HgGeO₃ [R3̄c, No. 167]; HSE06; volume 10.6 Å³/atom
FeBi₂F₈ [C2/m, No. 12]; r²SCAN; volume 14.5 Å³/atom